Simulation summary

hexagonal AcAg<sub>4</sub>Ba (P6/mmm) / r²SCAN / resistivity × MFP, worst axis 36.3 ×10⁻¹⁶ Ω m²
orthorhombic Cu<sub>4</sub>Ge<sub>4</sub>Nd<sub>3</sub> (Immm) / r²SCAN / ħω_p (intraband, unscreened) 3.05 eV / smallest eigenvalue of the unscreened plasma frequency tensor 2.49 eV / lowest plasmon energy 15.00 eV / absorptance averaged over the solar spectrum in the opaque limit 51 % / VLT (10 nm film) 26 % / bandwidth of hyperbolic dispersion 0.00 eV
CsAcHgSe3 (Cmcm) / r2SCAN+rVV10 / average volume per atom 35 Å3/atom
rhombohedral CaCl<sub>8</sub>In<sub>3</sub>Na<sub>3</sub> (R-3m) / r2SCAN+rVV10 / In 5s electron count per atom (filled states) 1.9 / VBM-referenced center of mass of the occupied In 5s partial DOS -2.00 eV / In 5p electron count per atom (filled states) 0.8 / Cl 3p electron count per atom (filled states) 5.6 / VBM-referenced center of mass of the occupied Cl 3p partial DOS -2.45 eV
orthorhombic AlNbO<sub>4</sub> (Pnc2) / r²SCAN / single-crystal elastic constant C11 404 GPa / single-crystal elastic constant C12 166 GPa / single-crystal elastic constant C13 95.1 GPa / single-crystal elastic constant C22 383 GPa / single-crystal elastic constant C23 164 GPa / single-crystal elastic constant C33 290 GPa
tetragonal AgNi<sub>4</sub>Sc<sub>5</sub> (P4/mmm) / r²SCAN / average atomic basin volume of scandium from Bader analysis 11.1 Å^3 / average atomic basin volume of nickel from Bader analysis 20.8 Å^3 / average atomic basin volume of silver from Bader analysis 25.4 Å^3
BaTaO3 (Pm-3m) / r²SCAN (remark: metallic, and in good metals electrons carry most of the heat) / electronic heat conductivity λ<sub>e</sub> at 300 K by the Wiedemann–Franz–Lorenz law 73 W/m-K / ratio of bulk to shear moduli (K/G) 1.96 / longitudinal sound velocity v<sub>L</sub> 6.09 km s⁻¹ / transverse sound velocity 3.36 km s⁻¹ / v<sub>m</sub> 3.74 km s⁻¹ / Θ<sub>D</sub> 466 K / theoretical minimum κ<sub>L</sub> 1.2 W/m-K
rhombohedral InSb<sub>3</sub>Te<sub>4</sub>Y<sub>8</sub> (R-3m) / r2SCAN+rVV10 / interband part of Im ε(ω) at a photon energy of 3 eV 8.6 / interband part of Im ε(ω) at a photon energy of 5 eV 9.2